Computed values

## Si-O bond breaking by H2O, with assistance from H3PO4, in the water-solvated Si(OSiH3)2F-OSiH3 cluster model of SiO2, 3 further explicit waters, etchant at 1 mol/L, associative path
PBE0-D3(BJ)/SMD//B3LYP-D4 results
remark: this method missed its lab check
Gibbs free energy of the second intermediate (adduct) relative to the separated reactants at 25 °C: 52.4 kJ/mol